First-principles data

## polar o-ZrO₂ with 18.8% of the cations replaced by Cr and 4.69% of the O sites left vacant as compensation, stress-free, one quasi-random Zr26Cr6O61 cell, single domain, axis 1 the long one and 3 along the polarization as counted from fluorite
r2SCAN+rVV10 results
remark: the polar phase is strongly distorted
clamped-ion e33: 0.50 C/m2
e33, ionic part: -2.21 C/m2
elastic stiffness coefficient C33, clamped-ion contribution: 422 GPa

## amorphous In-Ga-Zn oxide (In:Ga:Zn = 4:2:3), O atom (bonded to 3 In and 1 Ga; to 2 In and 1 Ga without the defect; 2.86 Å from the defect) at interstitial H (charge -1; as H on metal; nearest metals In at 1.8 Å, In at 2.0 Å, Ga at 2.8 Å, Zn at 3.3 Å and Zn at 3.4 Å)
HSE06 on r2SCAN geometries results
remark: such values missed their lab check; a learned potential made the glass; usually not the lowest form at this charge; includes a lasting rearrangement of the glass
C_Q (e²qQ/h) of ¹⁷O: 3.31 MHz

## chlorine-terminated silicon (111) with one Si-Cl bond per top-layer atom, etch step (*Si)3SiCl + HF(g) → (*Si)3SiF + HCl(g) (HF replacing Cl), 1.15 nm² cell
transition-state theory on HSE06-D3(BJ)//r2SCAN+rVV10 with a CCSD(T) cluster correction results
remark: r2SCAN+rVV10 missed its lab check on barriers; a higher saddle may lie on the way
decadic logarithm of the barrier-crossing frequency per vacant site in s⁻¹ from the gas at 1 Torr and 25 °C: -24.0
decadic logarithm of the barrier-crossing frequency per vacant site in s⁻¹ from the gas at 1 Torr and 250 °C: -12.5
decadic logarithm of the barrier-crossing frequency per vacant site in s⁻¹ from the gas at 1 Torr and 600 °C: -6.3
base-10 logarithm of the first-order rate constant in s⁻¹ for reaction of the adsorbed reactant at 25 °C: -17.2

## a-In–Ga–Zn–O with cation ratio In:Ga:Zn = 1:1:4, Zn atom (neighbours O at 1.90, 1.94 and 2.04 Å; nearest metal Ga at 2.87 Å; 1.99 Å from the defect) at an O vacancy (charge +1; the missing O was bonded to 1 In, 1 Ga and 2 Zn; nearest metals Ga at 1.8 Å, Zn at 2.0 Å, In at 2.5 Å, Zn at 2.6 Å and Ga at 3.2 Å)
r²SCAN results
remark: not checked against measurements; a learned potential made the glass; the isotropic part lacks core polarization; this form is never the stable one in HSE06
isotropic HFCC of ⁶⁷Zn: 62.5 MHz
⁶⁷Zn hyperfine principal value (smallest in magnitude): 53.5 MHz
principal ⁶⁷Zn hyperfine coupling constant of intermediate magnitude: 57.6 MHz
⁶⁷Zn HFC tensor principal value of greatest magnitude: 76.4 MHz

## isolated Au⁰–Bi⁰ atom pair, lowest electronic state found, head-on collision, by centre-of-mass energy
scalar-relativistic ωB97M-V results
remark: not checked against measurements
closest-approach distance at 300 eV: 1.071 angstrom
closest-approach distance at 1000 eV: 0.812 angstrom
closest-approach distance at 3000 eV: 0.608 angstrom

## amorphous InGaZnO4 of low density (5.24 g/cm³), O atom (neighbours Ga at 1.79 Å (which has 4 O), Zn at 1.91 Å (4 O), Zn at 1.96 Å (4 O)), defect-free, quenched sample 1, 1 eV broadening, energy scale calibrated to ZnO's measured peak
r2SCAN with half a core hole results
remark: such values missed their lab check; a learned potential made the glass
onset energy of the oxygen K-edge NEXAFS spectrum at the 0.25 Mb level: 532.36 eV
normalized first moment of the O K-edge XAS spectrum over 528–548 eV: 538.88 eV
E_peak (O K-edge XAS, peak 1 of 2): 534.6 eV
hν at the 2nd of 2 O K-edge absorption maxima: 536.8 eV

## ε-TaN(101̄1) surface reaction Ta(NH)F₃(ad) + H(ad) → Ta(NH)F₂(ad) + HF(ad) (N termination)
harmonic transition-state theory on r2SCAN+rVV10//rev-vdW-DF2 results
remark: the same calculation in rev-vdW-DF2 missed its lab check on barriers; only an estimate, as no saddle converged; a reactant or product has no intact minimum
log10(kf/s⁻¹) at 200 °C, per site at unit coverages: -17.4
log10(kf/s⁻¹) at 300 °C, per site at unit coverages: -11.9
log10(kf/s⁻¹) at 400 °C, per site at unit coverages: -8.1

## TiI₃ adsorbed on the (131) surface of C54-phase TiSi₂ with mixed Si/Ti termination (lattice parameters a < b < c)
rev-vdW-DF2 results
nearest surface Si distance from adsorbate Ti: 2.48 angstrom
nearest-neighbour distance from adsorbate Ti to surface Ti: 3.05 angstrom
nearest surface Ti distance from adsorbate I: 2.75 angstrom
nearest surface Si distance from adsorbate I: 3.05 angstrom
maximum Ti-I bond length within the adsorbate: 2.79 angstrom

## low quartz (SiO₂), Re substitutional on Si (ReSi), net spin 4 μB at charge -1 and 3 μB at charge -2, in a metastable form at charge -2
HSE06 results
remark: the spin is unsure
(2-/-) charge transition level above the VBM: 7.29 eV
(2-/-) charge transition level below the CBM: 0.53 eV

## gas-phase negative ion formation via e⁻ + AlOCl → AlCl⁻ + O
CCSD(T)//ωB97X-D3(BJ) results
remark: not checked against measurements
thermochemical reaction threshold ΔE(0 K): 4.20 eV

## one Bi atom on free-standing pristine monolayer 1H-MoTe2
HSE06+rVV10 on r2SCAN+rVV10 geometries results
remark: not checked against measurements; assumes that the spin changes freely
activation energy for penetration of the sheet from the site where it lands: 2.71 eV

## a-In–Ga–Zn–O with cation ratio In:Ga:Zn = 10:1:1, O atom (bonded to 4 In at 2.08 to 2.40 Å), defect-free, quenched sample 4
r2SCAN with semicore states results
remark: such values missed their lab check; a learned potential made the glass
C_Q (e²qQ/h) of ¹⁷O: 1.42 MHz

## gaseous bis(trimethylsilyl)selenium (Se(SiMe3)2), C atom (bonded to 3 H and Si; one of 6 alike), isolated molecule
r2SCAN on r2SCAN+rVV10 geometries results
Q_Bader of C (ground state): -0.72 e
atoms-in-molecules (AIM) charge on C with the core vacancy present and its charge counted: -1.40 e
difference between the highest and lowest initial-state C 1s shifts of like atoms: 0.12 eV

## SiN(CH₃)₂ on Si-terminated CoSi₂(111)
rev-vdW-DF2 results
total net Bader charge summed over the adsorbate atoms: 0.34 e
work function shift on adsorption at 1 adsorbate per 1.12 nm²: -0.71 eV
upper end of the adsorbate's harmonic vibrational spectrum: 3001 1/cm

## bixbyite In2O3 in Ia-3, Nb on In's site, on the 24d site with 6 O neighbours at a mean 2.19 Å
HSE06 results
Nb–O nearest-neighbour bond length for charge +2: 1.94 angstrom
Nb displacement from the ideal lattice site, charge state +2: 0.03 angstrom

## the reaction NH3* + Br* → NH2* + HBr* on Si-terminated hexagonal MoSi2(10-11)
harmonic transition-state theory on rev-vdW-DF2 results
remark: this method missed its lab check on barriers; the surface itself rearranges
log10(kf/s⁻¹) at 200 °C, per site at unit coverages: -0.6
log10(kf/s⁻¹) at 300 °C, per site at unit coverages: 1.8
log10(kf/s⁻¹) at 400 °C, per site at unit coverages: 3.4

## gas-phase oxidative addition of NH₃ to CuCl to form CuH(NH₂)Cl
CCSD(T)//ωB97X-D3(BJ) results
remark: the same calculation in ωB97M-V missed its lab check on transition metals' reaction enthalpies; a large T1 diagnostic; a species has a lower, rearranged form; a species is a high-lying triplet, not what would really form
H(products) − H(reactants) at 298 K: 206.8 kJ mol⁻¹

## process MoO(NH₂)(a) → Mo(NH)(OH)(a) on a β-Mo₂N(001) slab terminated by Mo/N
rev-vdW-DF2 results
remark: a much lower path may exist
r(N···H) of the scissile bond in the transition structure: 1.40 angstrom
H-O separation at the saddle point for the nascent bond: 1.15 angstrom
magnitude of the imaginary vibrational wavenumber at the saddle point, slab kept rigid: 1116 1/cm
net Bader charge of the adsorbate at the transition state: -0.69 e
E_ZPE(TS) − E_ZPE(IS): -0.15 eV

## hydrogen-terminated germanium (111) with one Ge-H bond per top-layer atom, etch step (*Ge)SiHF2 + HCl(g) → *GeH + SiHClF2(g) (HCl breaking the last Si-Ge back bond), 1.25 nm² cell
transition-state theory on HSE06-D3(BJ)//r2SCAN+rVV10 results
remark: r2SCAN+rVV10 missed its lab check on barriers
decadic logarithm of the barrier-crossing frequency per vacant site in s⁻¹ from the gas at 1 Torr and 25 °C: -17.1
decadic logarithm of the barrier-crossing frequency per vacant site in s⁻¹ from the gas at 1 Torr and 250 °C: -8.8
decadic logarithm of the barrier-crossing frequency per vacant site in s⁻¹ from the gas at 1 Torr and 600 °C: -4.3
base-10 logarithm of the first-order rate constant in s⁻¹ for reaction of the adsorbed reactant at 25 °C: -11.3
base-10 logarithm of the first-order rate constant in s⁻¹ for reaction of the adsorbed reactant at 250 °C: -1.7

## Zn in place of one Pd atom 1.9 Å below the Pd(100) surface
r2SCAN+rVV10 on rescaled rev-vdW-DF2 geometries results
remark: the same calculation in rev-vdW-DF2 missed its lab check on pure metals
Zn-for-Pd substitution energy vs. solid zinc and palladium: -1.64 eV
ΔE_seg (this site minus the equivalent site at 3.9 Å depth): -0.06 eV

## 3C-SiC, Se substitutional on C (SeC), charge +1, 1 unpaired electron
HSE06 (partly with r2SCAN force constants) + T-matrix results
remark: not checked against measurements; the defect's scattering is probably a little low; a weak resonance can come from the cell's size; leaves out scattering by the defect's spin or reorientation
phonon frequency at the scattering resonance: 5.1 THz

## Ga-Zn-O in the amorphous phase (Ga:Zn at. ratio 5:1), O atom (bonded to 2 Ga and 1 Zn; 3.58 Å from the defect) at interstitial H (charge -1; as H on metal; nearest metals Ga at 1.6 Å, Ga at 2.5 Å, Ga at 2.8 Å, Ga at 3.0 Å and Ga at 3.3 Å)
r²SCAN results
remark: not checked against measurements; a learned potential made the glass; usually not the lowest form at this charge; without the cell's charged background, about 0.2 eV higher per unit of positive charge; with the core hole its sign may differ
initial-state ΔBE(O 1s) vs. the O mean in the defect-free film: 0.53 eV
initial-state O 1s core-level binding energy shift relative to the same atom in the defect-free structure: 0.15 eV

## gas-phase dissociative electron attachment e⁻ + Nb(NtBu)(OH)3 → Nb(NtBu)(OH)2 + OH⁻
PBE0-D3(BJ)//ωB97X-D3(BJ) results
remark: not checked against measurements
thermochemical reaction threshold ΔE(0 K): 3.37 eV

## rock-salt ZrN in Fm-3m, Ir on Zr's site
r²SCAN results
remark: not checked against measurements
elastic dipole P, with Pij = P δij (positive for expansion of the host): -4.8 eV

## β-Si₃N₄, H–O complex (Hᵢ–Oᵢ), charge +1, C1 symmetry, local vibrational mode: the highest of 2, mainly a stretch of O-H
r²SCAN results
fractional contribution of the defect's hydrogen atom to the kinetic energy of the mode: 0.94
fractional contribution of the defect's oxygen atom to the kinetic energy of the mode: 0.06
inclination to the c axis of the motion of the hydrogen atom in the defect: 33 degrees

## hydroxylated (0001) surface of α-Al₂O₃ with a bridging OH density of 15.3 nm⁻², reaction O-H* + O-AlMe2* → (O)2AlMe* + CH4 (later ligand exchange; following O-H* + AlMe3 → O-AlMe2* + CH4; the grafted Al is bonded to one O and one OH of the surface), 1.37 nm² cell
ωB97M-V//r2SCAN+rVV10 results
remark: not checked against measurements
ΔE_rxn (separated products): -1.01 eV
reaction energy, final state = products on the surface before desorption: -1.20 eV
energy of desorption of the gaseous product: 0.19 eV

## interstitial B at the Σ3 (111)[1-10] symmetric tilt grain boundary in fluorite NiSi2, one solute atom per 0.88 nm²
r²SCAN results
remark: not checked against measurements
segregation energy of the most favorable segregation site, with respect to an interstitial site in bulk NiSi₂ (negative for binding): -3.49 eV

## wurtzite GaN, B–F complex (BGa–FN), charge +2, Cs symmetry, atom: the defect's B, with 3 N as neighbours
r²SCAN results
on-site force constant along the stiffest axis (all other atoms fixed): 26.7 eV/Å²
on-site force constant along the intermediate principal axis (all other atoms fixed): 25.9 eV/Å²
on-site force constant along the softest direction (all other atoms fixed): 17.7 eV/Å²

## tetragonal (P42/nmc) HfO2 with Sr on 3.12% of the cation sites and compensating vacancies on 1.56% of the O sites, clamped to the polar phase's (001) plane at -2% biaxial strain, in its own lowest orientation, one quasi-random Hf31SrO63 cell
PBEsol results
remark: not checked against measurements; the tetragonal cell is distorted, and is tetragonal only on average
average ion-clamped dielectric constant ε∞: 5.10

## the gas-phase dissociative electron attachment e⁻ + OsCp → Os + Cp⁻
B2GP-PLYP-D3(BJ)//ωB97X-D3(BJ) results
remark: not checked against measurements; a structure keeps a stray imaginary mode
thermochemical reaction threshold ΔE(0 K): 1.78 eV

## gaseous ZrF2(NMe2), name: (dimethylamido)difluorozirconium
ωB97M-V//ωB97X-D3(BJ) results
remark: not checked against measurements
vertical ionization energy: 6.80 eV
first adiabatic ionization energy: 6.66 eV
vertical electron affinity (VEA): 0.49 eV
EA (adiabatic): 0.57 eV
vertical detachment energy of the anion: 0.59 eV

## 2H-AlN, Sc substitutional on Al (ScAl), in its lowest form at each charge
HSE06 results
remark: not checked against measurements
lowest principal value of the force dipole tensor at defect charge q = 0 (positive when it dilates the crystal): 6.5 eV
intermediate eigenvalue of the elastic dipole tensor in charge state 0 (positive for lattice expansion): 10.9 eV
largest eigenvalue of the defect force-dipole tensor at charge 0 (positive when the defect expands the lattice): 10.9 eV